Computed values

crystal, symmetry, system, method, remark, result
Ni15CuAl4, "P4/mmm, #123", "neutral point defect V_Al, Wyckoff site 2h, x = 0.5, y = 0.5, z = 0.2, aluminum-rich growth", r2SCAN, -, energy of formation 3.5 eV
rock-salt MgO, -, (F_O + N_O) complex, HSE06, -, total spin moment for q = +2 2 μB; total spin moment for q = +1 1 μB; total spin moment for q = 0 0 μB
Bi2CuSbO6, "P21/c, #14", "point defect V_Sb, in the growth environment that most promotes this defect", r2SCAN with HSE06 band edges, further charges may be stable, defect formation energy of the -4 charge state for EF at the valence band edge 5.84 eV; defect formation energy of the -5 charge state for EF at the valence band edge 7.38 eV
KSb, P21/c, "K vacancy, site 4e at 0.24 0.67 0.53, in the growth that favours it most", r2SCAN+rVV10 with HSE06 band edges, further charges may be stable, defect formation enthalpy with the Fermi energy at midgap 0.50 eV
Sr3InRhO6, "R-3c, #167", "point defect La_Sr, in the growth environment that most promotes this defect", r2SCAN with HSE06 band edges, further charges may be stable, defect formation enthalpy with the Fermi energy at midgap 0.50 eV
Cs3SbS3, P213, "(100) surface, ending in S over 2 Cs, from the bulk band edges", r2SCAN+rVV10, -, ionisation energy 3.9 eV
Mo4Co2C, Fd-3m, "(100) surface, ending in Mo2C2 over 2 Co and, on the other side, ending in 2 Co over Mo", r2SCAN, -, "mean specific surface energy 3.18 J/m²; average of the principal surface stresses (mean of both faces, tension positive) 2.3 N/m"
Ba3(PO4)2, R-3m, "(0001) surface, ending in Ba over 3 O, from the bulk band edges", HSE06, -, electron affinity χ -1.8 eV
K2RuCl6(11-1) slab, "C2/m, #12", "outermost layer KCl2, subsurface Cl", r2SCAN+rVV10, -, direction-averaged surface stress (tensile positive) 0.1 N/m
IrSiS, "P21/c, #14", "point defect H_i, in the growth environment that most promotes this defect", r2SCAN with HSE06 band edges, further charges may be stable, defect formation enthalpy with the Fermi energy at midgap 1.71 eV
hexagonal GaN, -, (As_N + N_i) complex, r2SCAN, -, metastable (+2/+1) charge transition level above the VBM 0.67 eV
Ag2Cd3P10, "R3m, #160", "point defect O_P, 9b lattice site, (x, y, z) = (0.18, 0.82, 0.24), growth limit where this defect forms most easily", r2SCAN with HSE06 band edges, further charges may be stable, defect formation energy of the +1 charge state for EF at the valence band edge 1.33 eV; defect formation energy of the 0 charge state for EF at the valence band edge 2.15 eV; defect formation energy of the -1 charge state for EF at the valence band edge 2.96 eV